Compound  Space group  System  Functional  Result
Al3Ga2InN6  #156  -  DFT-PBE  calculated minimum direct energy gap 1.216 eV
HgPbPt  #74  -  DFT-PBE  calculated band gap Eg 0.00 eV
CSi3  #156  at 1.5 GPa  PET-MAD-S 1.6 (machine-learned potential)  V/N 15.3 Å³/atom
As2BeGe  #160  -  DFT-PBEsol  V/N 19.6 Å³/atom